Computed values

Within HSE, LiGaSeS (I2_12_12_1, no. 24) (remark: doubtful: it includes the strain energy of another functional's geometry) is found to have a mixing enthalpy with respect to I-42d LiGaS2 and I-42d LiGaSe2 of 5.418 meV/atom.
Y2Cu2In (Immm, no. 71) was studied in HSE, where its volume per atom equals 21.5 Å^3/atom.
Within GGA-PBEsol, β-platinum(IV) oxide (Pnnm, no. 58) is found to have a volume per atom of 10.6 Å^3/atom.
LaCd2 (Fd-3m, no. 227) was studied in r²SCAN, where its ΔHf equals -0.39 eV atom⁻¹.
Within GAM, KIrSe2 (P-3m1, no. 164) is found to have a C13 of 25.61 GPa, a C33 of 74.78 GPa, a C44 of 23.30 GPa, a ν_VRH of 0.253, an isotropic aggregate VP of 3.728 km/s and a polycrystalline shear wave velocity of 2.145 km/s.
Cd3HgS2Se2 (R3m, no. 160) was studied in HSE, where its computed bandgap energy equals 0.98 eV.
Within r²SCAN+D3(BJ)-ATM, BeZn2S3 (Imm2, no. 44) (at 3 gigapascals) (remark: without LO-TO splitting) is found to have a maximum zone-center phonon frequency (no LO-TO splitting) of 569 cm-1.
Within GGA-PBEsol, MgTiRuIr (F-43m) is found to have a bulk modulus B of 200 GPa.
ScBi3As4O16 (P2, no. 3) was studied in r²SCAN, where its volumetric mass density equals 6.777 g/cm3, its average distance from each atom to its closest neighbor equals 1.812 Å, its cell parameter a equals 4.850 Å, its b lattice parameter equals 11.88 Å, its lattice constant c equals 5.220 Å and its interaxial angle β in the conventional cell equals 90.38 °.
Within HSE, Cs3Ga3SbAs2H3 (R3, no. 146) is found to have a volume per atom of 26.0 Å^3/atom.
Ba4Ag3AuAs2P2 (Imm2) was studied in GGA-PBEsol (remark: doubtful: it relaxed to a cell whose proportions differ from the given one's by over 8%), where its N(E) within ~0.4 eV of EF equals 0.152 states/eV per atom and its mixing enthalpy with respect to P-6m2 Ba2Ag2AsP and P-6m2 Ba2Au2AsP equals 2.182 meV/atom.
CdSnSSe (P-6m2, no. 187) (with the lattice vectors of CdPbSSe) was studied in GGA-PBEsol (remark: without LO-TO splitting), where its maximum zone-center phonon frequency (no LO-TO splitting) equals 210 cm-1.
Within GGA-PBEsol, Mg2La2Cu2Si3Ge (C2) is found to have a ΔHf of -0.51 eV atom⁻¹.
Within GGA-PBEsol, InAsS (P2_1/m, no. 11) is found to have a volume per atom of 21.3 Å^3/atom.
Within DD-RSH-CAM, ordered Ga0.75Al0.25N (P-43m, no. 215) (+1.6% [001] uniaxial strain) is found to have a computed bandgap energy of 4.01 eV. Experimentally, Ga0.75Al0.25N (alloy, amorphous) has an optical gap of 4.1 eV (film, from transmission cutoff near 300 nm, UV-visible transmission).
Within GGA-PBEsol, NbZr5N6 (P4/mmm, no. 123) is found to have a C33 of 589.7 GPa, a C44 of 114.2 GPa, a ν_VRH of 0.261, an isotropic aggregate VP of 8.022 km/s, a polycrystalline shear wave velocity of 4.560 km/s and a θD from elastic constants of 667.2 K.
ZnAlNO (Pmc2_1, no. 26) was studied in r²SCAN (remark: without LO-TO splitting), where its maximum zone-center phonon frequency (no LO-TO splitting) equals 779 cm-1.
Within HSE, BaP3 (C2/m) (+2% biaxial strain in the (100) plane) is found to have a computed bandgap energy of 1.17 eV.
VFeF6 (R-3, no. 148) was studied in HSE12, where its C44 equals 49.68 GPa, its max. atomic spin moment ms equals 4.324 μB, its ν_VRH equals -0.010, its isotropic aggregate VP equals 4.636 km/s, its polycrystalline shear wave velocity equals 3.295 km/s and its θD from elastic constants equals 447.0 K.
Within SG4, Rb2KTeH (P4/mmm, no. 123) (uniaxial ε_[100] = +3%, ε⊥ = 0) is found to have a softest optical mode frequency at q = 0 (negative if unstable) of 31.69 cm-1, a one-third of the trace of the high-frequency dielectric tensor of 4.024 and an isotropically averaged refractive index n(λ → ∞) of 2.006.
Within GGA-PBEsol, Au3Cd (Pm-3m) is found to have a N(E) within ~0.2 eV of EF of 0.312 states/eV per atom, a directionally averaged bare plasma frequency of 8.275 eV and a direction-averaged ρλ of 8.992 10⁻¹⁶ Ω m².
Within SevenNet-l3i5 (machine-learned potential), La2YRh3C6 (C2) is found to have a ΔHf of -0.39 eV atom⁻¹.
Within GGA-PBEsol, Ga3AlAsSb3 (Pmm2, no. 25) is found to have a volume per atom of 27.1 Å^3/atom.
Ti3Se (Cmcm, no. 63) (with the lattice vectors of Ti3S) was studied in MACE-MPA-0 (machine-learned potential) (remark: without LO-TO splitting), where its maximum zone-center phonon frequency (no LO-TO splitting) equals 292 cm-1.